With mBEEF, we obtain for AgInSiSe4 in I-4 a theoretical VBM–CBM gap of 1.8 eV.